Calculated properties

According to Boltzmann equation in PET-MAD, on a structure that the potential relaxed and DFT didn't, orthorhombic KSiBS4 [I222] (temperature: 300) has a relative coherence contribution to the lattice thermal conductivity at 300 K (BTE, machine-learned potential) of 5 %, a MLIP-BTE ratio of four-phonon to total scattering for heat-conducting modes at T = 300 K of 13 % and a phonon mean-free-path at a normalised accumulated thermal conductivity of 0.5 at 300 K (Peierls–Boltzmann equation, ML interatomic potential) of 10.6 nm.

According to Boltzmann equation in PET-MAD, on a structure that the potential relaxed and DFT didn't, rhombohedral CdZrO3 [R3c] (temperature: 300) has a relative coherence contribution to the lattice thermal conductivity at 300 K (BTE, machine-learned potential) of 9 %, a MLIP-BTE ratio of four-phonon to total scattering for heat-conducting modes at T = 300 K of 14 % and a phonon mean-free-path at a normalised accumulated thermal conductivity of 0.5 at 300 K (Peierls–Boltzmann equation, ML interatomic potential) of 29.2 nm.

At the Boltzmann equation in PET-MAD, on a structure that the potential relaxed and DFT didn't level, tetragonal K3Ba2Bi3 [I4cm] (temperature: 300) shows a relative coherence contribution to the lattice thermal conductivity at 300 K (BTE, machine-learned potential) of 14 %, a MLIP-BTE ratio of four-phonon to total scattering for heat-conducting modes at T = 300 K of 8 % and a phonon mean-free-path at a normalised accumulated thermal conductivity of 0.5 at 300 K (Peierls–Boltzmann equation, ML interatomic potential) of 25.1 nm.

According to Boltzmann equation in PET-OMat, on a structure that the potential relaxed and DFT didn't, trigonal Al2UO6 [P-31m] (temperature: 300) has a relative coherence contribution to the lattice thermal conductivity at 300 K (BTE, machine-learned potential) of 3 %, a MLIP-BTE ratio of four-phonon to total scattering for heat-conducting modes at T = 300 K of 3 % and a phonon mean-free-path at a normalised accumulated thermal conductivity of 0.5 at 300 K (Peierls–Boltzmann equation, ML interatomic potential) of 48.3 nm.